First-principles data

Q: What does hybrid DFT (HSE06) give for Ta on Zr's site in monoclinic ZrO2 in P21/c (charge 0, spin 1/2, about C1 symmetry, nucleus: Zr with 7 O at 2.06 to 2.27 Å, 3.47 Å from the atom with the most spin) (remark: hardly checked against measurements for such a metal; the isotropic part is numerically unsure by about 3 MHz; the isotropic part lacks core polarization)?
A: The a_iso(⁹¹Zr) is -3.92 MHz.